Task: estimate the DFT-r2SCAN result for NpAu₂ [P6/mmm, hexagonal].
Answer: calculated density 15.50 g cm⁻³, E_compound − E_competing phases -51 meV atom⁻¹, cohesive energy 4.39 eV per atom and density of states at the Fermi level 0.77 per eV per atom

Q: What does r²SCAN+rVV10 give for Ba2IrPtGa2 [P-6m2]?
A: The ΔE_f is -0.64 eV per atom.

Task: estimate the DFT-r2SCAN result for CaB₂C₂ [I4/mcm, tetragonal].
Answer: volume per atom 10.6 Å3/atom

Q: What does DFT-r2SCAN give for BiUO [P4/nmm, tetragonal]?
A: The maximum on-site magnetic moment is 2.00 μ_B, the magnetization is 0.00 T, the spin polarization ratio at the Fermi energy (absolute value) is 0.0 % and the energy of the lowest non-ferromagnetic order relative to the ferromagnetic state is -30 meV per magnetic atom.